## Cu3Sn (P63/mmc)
DFT (LDA) results
electronic density of states near the Fermi level (within about 0.4 eV): 0.259 states/eV per atom

## BiAs$_{3}$ (#166), neutral vacant As site, 32-atom supercell
DFT (LDA) results
electronic density of states near the Fermi level (within about 0.4 eV): 0.250 states/eV per atom

## Ag7Al (Fm-3m), Tl substituting for Al, 1 in 4
r2SCAN+SOC results
remark: doubtful
electronic density of states near the Fermi level (within about 0.4 eV): 0.235 states/eV per atom

## IrPd$_{3}$Al$_{4}$ (#146), neutral vacant Ir site, 32-atom supercell
DFT (LDA) results
electronic density of states near the Fermi level (within about 0.4 eV): 0.369 states/eV per atom

## LaI$_{2}$ (#8)
HISS results
electronic density of states near the Fermi level (within about 0.4 eV): 0.776 states/eV per atom

## Y$_{4}$O (#221), Y-site Lu (12-fold site), 1 in every 32 substituted
DFT-r2SCAN results
electronic density of states near the Fermi level (within about 0.4 eV): 1.173 states/eV per atom

## PdIn (#191), In-site Tl (site 2 of 2), 1 in every 18 substituted
DFT-HSE06 results
electronic density of states near the Fermi level (within about 0.4 eV): 0.349 states/eV per atom

## Sr$_{3}$TaAl$_{2}$O$_{9}$ (#164), Sr-site Hf (site 2 of 2), 1 in every 9 substituted
DFT-r2SCAN results
electronic density of states near the Fermi level (within about 0.4 eV): 0.288 states/eV per atom

## ScNi$_{2}$Zn$_{10}$ (#2), Ni-site Co, 1 in every 4 substituted
DFT (LDA) results
electronic density of states near the Fermi level (within about 0.4 eV): 0.486 states/eV per atom

## Ta$_{6}$MoC$_{7}$ (#12), neutral vacant C site (site 3 of 4), 42-atom supercell
DFT-HSE06 results
electronic density of states near the Fermi level (within about 0.4 eV): 0.266 states/eV per atom

## AuSn$_{4}$Sb$_{3}$ (#31)
DFT-r2SCAN results
electronic density of states near the Fermi level (within about 0.4 eV): 0.155 states/eV per atom

## Sr$_{4}$Au$_{4}$BiSb (#83)
DFT (LDA) results
electronic density of states near the Fermi level (within about 0.4 eV): 0.491 states/eV per atom
Sr$_{2}$Au$_{2}$Bi–Sr$_{2}$Au$_{2}$Sb mixing energy (P4/mbm endmembers as reference): 2.635 meV/atom

## NdBi2O4I (P4/mmm), La substituting for Nd, 1 in 4
DFT-r2SCAN results
electronic density of states near the Fermi level (within about 0.4 eV): 0.058 states/eV per atom
spin polarisation in the vicinity of the Fermi level: 99.02 %
total spin magnetic moment of the cell: 9 μB
largest local spin magnetic moment μ$_{spin}$: 2.675 μB

## Ti$_{6}$FeIn$_{2}$ (#189), neutral Fe antisite on the In site, 27-atom supercell
DFT (LDA) results
electronic density of states near the Fermi level (within about 0.4 eV): 1.327 states/eV per atom

## MnAl (#221), Mn-site Hf, 1 in every 16 substituted
DFT-r2SCAN results
electronic density of states near the Fermi level (within about 0.4 eV): 0.505 states/eV per atom
spin polarisation in the vicinity of the Fermi level: -40.43 %
largest local spin magnetic moment μ$_{spin}$: 3.515 μB

## Y2IrRh3Ge4 (P-4m2), neutral Ir interstitial, 30-atom cell
DFT-PBEsol results
electronic density of states near the Fermi level (within about 0.4 eV): 0.421 states/eV per atom

## Pt$_{2}$Al (#62), Pt-site Sn (site 1 of 2), 1 in every 16 substituted
HISS results
electronic density of states near the Fermi level (within about 0.4 eV): 0.207 states/eV per atom

## C40 TaGe$_{2}$
DFT-r2SCAN results
electronic density of states near the Fermi level (within about 0.4 eV): 0.304 states/eV per atom

## NbCo$_{2}$Cu (#225)
DFT-r2SCAN results
electronic density of states near the Fermi level (within about 0.4 eV): 0.494 states/eV per atom

## Ba$_{2}$SrCr$_{2}$O$_{8}$ (#160)
DFT-r2SCAN results
electronic density of states near the Fermi level (within about 0.4 eV): 0.390 states/eV per atom
spin polarisation in the vicinity of the Fermi level: 100 %
largest local spin magnetic moment μ$_{spin}$: 0.907 μB

## Nb2C (Pnma), Mn substituting for Nb (site 2 of 2), 1 in 16
DFT-HSE06 results
electronic density of states near the Fermi level (within about 0.4 eV): 0.283 states/eV per atom
spin polarisation in the vicinity of the Fermi level: 8.04 %
total spin magnetic moment of the cell: 2.184 μB
largest local spin magnetic moment μ$_{spin}$: 3.211 μB

## Ir$_{7}$Al (#225), neutral vacant Ir site (next to 12 Ir), 32-atom supercell
rev-vdW-DF2 results
electronic density of states near the Fermi level (within about 0.4 eV): 0.790 states/eV per atom

## Fe3Si (Fm-3m), Ru substituting for Si, 1 in 8
DFT-r2SCAN results
electronic density of states near the Fermi level (within about 0.4 eV): 0.751 states/eV per atom
spin polarisation in the vicinity of the Fermi level: -41.53 %
total spin magnetic moment of the cell: 55.68 μB
largest local spin magnetic moment μ$_{spin}$: 2.684 μB

## Sc$_{6}$ZnIn (#123)
DFT-HSE06 results
electronic density of states near the Fermi level (within about 0.4 eV): 1.092 states/eV per atom